Calculated properties

NaNO<sub>2</sub> (space group Amm2); PBEsol+D3; formation energy -0.93 eV per atom [experimental value: NaNO2 (Imm2): formation enthalpy -358.65 kJ/mol (298 K)]
VPd<sub>3</sub>Au<sub>2</sub> (space group Cmmm), constrained to the TiPd<sub>3</sub>Au<sub>2</sub> lattice; r2SCAN meta-GGA; net magnetic moment 0.35 μB per atom
MoNb<sub>2</sub>N<sub>3</sub> (space group P6<sub>3</sub>/mmc); MACE-MPA-0 (machine-learned potential); lowest optical phonon at the zone centre (negative if imaginary) 61.35 cm⁻¹
RbScTe<sub>2</sub> (space group P6<sub>3</sub>/mmc); r²SCAN+D3(BJ); formation energy -1.49 eV per atom
SrZnSi<sub>2</sub>N<sub>4</sub> (space group I-4); HSE06+BSE; refractive index at 589 nm with excitons 2.407
ClLuO₄Sb₂ (space group #123), +2.4% biaxial strain in the (100) plane, other dimensions held; r²SCAN+D3(BJ) (remark: without LO-TO splitting); highest zone-center phonon frequency 563 cm⁻¹
Na2La4Ta2S11O (space group P1), at 3 GPa; r2SCAN meta-GGA; calculated smallest direct gap 1.765 eV
Cs<sub>2</sub>SrMg<sub>2</sub>S<sub>4</sub> (space group C2/m); DFT-LDA; mean electron effective mass 0.28 electron masses
HfNbZn6 (space group P4/mmm); DFT (PBEsol); bulk modulus 126 GPa
YScW<sub>10</sub> (space group C2/m); PET-MAD-S 1.6 (machine-learned potential); formation energy 0.18 eV per atom
MoGa (space group Cmcm); PBEsol+SOC; calculated band gap 0.00 eV
V<sub>2</sub>Ni<sub>3</sub> (space group I4/mmm); r²SCAN+rVV10; density of states within about 0.2 eV of the Fermi level 0.965 states/eV per atom